Computed values

Task: estimate the RPBE ΔSCF on r²SCAN+rVV10 geometries result for a Sn atom (in C6H18N3Sn; bonded to 3 N, and to Rh of the surface) of reacted Sn(NMe2)4 (split into C6H18N3Sn (on Rh) and C2H6N (on Rh)) on bare Rh(111) surface (adsorbate coverage of 1.01 per nm²) (remark: its lab check passed, but had no case like this; its calibration, in a metal, may not carry over; other products may be lower).
Answer: Sn 3d5/2 XPS peak position on a Fermi-referenced binding-energy scale calibrated with one measured line 485.56 eV

Q: What does DFT-HSE06 give for interstitial Ru in wurtzite GaN (P63mc) (net spin 1 μB at charge +1 and 0 μB at charge 0, in a metastable form at charge 0) (remark: one charge is never the lowest (negative U); one charge would lose its carrier to a band; the carrier changes its orbital on the way; such barriers missed their lab check, and real ones can be far lower)?
A: The ΔE_b for electron capture, q = +1 (classical, from potential energy curves along the configuration coordinate) is 0.37 eV.

Q: What does HSE06 on r²SCAN geometries give for an O atom (bonded to 1 In, 1 Ga and 1 Zn; 3.90 Å from the defect) at an O vacancy holding one H (charge +1; as H on metal; the missing O was bonded to 1 In and 2 Ga; nearest metals In at 2.0 Å, Ga at 2.7 Å, Ga at 2.9 Å, Zn at 3.2 Å and Zn at 3.3 Å) in amorphous InGaZnO4 of low density (4.75 g/cm³) (remark: such values missed their lab check; a learned potential made the glass; includes a lasting rearrangement of the glass)?
A: The nuclear quadrupole coupling constant C_Q of ¹⁷O is 4.80 MHz.

Q: What does PBEsol (partly with r²SCAN force constants) + T-matrix and Boltzmann transport give for W on B's site in zinc-blende BP (F-43m) (charge -1, no free-carrier scattering) (remark: the same calculation in r2SCAN missed its lab check on dopants that give free carriers; rough, as it's largely extrapolated to long waves; from a small supercell, whose images affect the defect strongly)?
A: The phonon heat conductivity for 1 × 10²¹ defects per cubic centimeter at 300 K is 27.7 W/m-K.

Q: What does ωB97M-V//ωB97X-D3(BJ) give for the gas-phase dissociative electron attachment e⁻ + GeMe3(dmae) → GeMe2(dmae) + CH3⁻ (dmae: 2-dimethylaminoethoxo) (remark: not checked against measurements)?
A: The 0 K thermochemical threshold energy is 3.28 eV.

Task: estimate the CCSD(T)//ωB97X-D3(BJ) result for dissociative electron ionisation of isolated Ru(CO)(PH3) (products: Ru(CO), PH3⁺, 2 e⁻) (remark: not checked against measurements; a ground state's spin is unsure).
Answer: 0 K thermochemical threshold energy 11.09 eV

Task: estimate the DFT-r2SCAN result for Ru segregant at the Σ3 (111)[1-10] STGB in bcc Mo (optimal segregation site, A = 0.69 nm² per solute atom).
Answer: shortest Ru–Mo interatomic distance involving the solute 2.44 angstrom, net atomic charge of the Ru solute (Bader) -1.03 e and Voronoi cell volume of the Ru solute 15.0 Å^3

Task: estimate the a collision-limit estimate on r²SCAN-D4//PBE0-D3(BJ) result for the gas-phase reaction AsMe2(OSiMe3) → AsMe2 + OSiMe3 (remark: not checked against measurements).
Answer: log10 of an upper bound on the high-pressure rate constant in s⁻¹ at 200 °C -18.8, log10 of an upper bound on the high-pressure rate constant in s⁻¹ at 300 °C -12.2 and log10 of an upper bound on the high-pressure rate constant in s⁻¹ at 400 °C -7.5

Task: estimate the PBEsol on r²SCAN geometries result for the C PKA in carborundum (SiC) (F-43m, No. 216) (one 27.1 eV recoil event along [0.75 0.4 1] in a 184-atom cell at 0 K, 4-fold coordinated by Si, launched 54° from the vector to a bonded neighbour, initial line of flight passing 1.0 Å from the C atom 2.9 Å ahead) (remark: not checked against measurements).
Answer: max. PE over trajectory frames (perfect lattice taken as zero) 20.91 eV

Q: What does r²SCAN on HSE06 geometries give for interstitial Si in β-Si3N4 (P63/m) (charge -1, spin 1/2, about Cs symmetry, nucleus: N with 3 Si at 1.70 to 1.83 Å, 2.85 Å from the atom with the most spin, mean of 2 alike)?
A: The ¹⁴N NQCC is -2.13 MHz and the Voronoi atomic spin population ρ is 0.049 electrons.

Q: What does rev-vdW-DF2 give for Rh(Me-amd)(CO) adsorbed on Si-terminated MnP-type RhSi(011) (axes b < a < c) (Me-amd: N,N'-dimethylacetamidinate)?
A: The intramolecular C–C bond length of the adsorbed species is 1.50 angstrom, the adsorbate Rh–C bond length is 1.85 angstrom and the adsorbate C–O bond length is 1.16 angstrom.

Task: estimate the ωB97M-V//ωB97X-D3(BJ) result for the product complex for the gas-phase abstraction reaction WF6 + H → WF5 + HF (doublet spin state) (remark: not checked against measurements; strong spin-orbit coupling is left out).
Answer: relative enthalpy ΔH at 298 K (isolated reactants taken as zero) -121.9 kJ mol⁻¹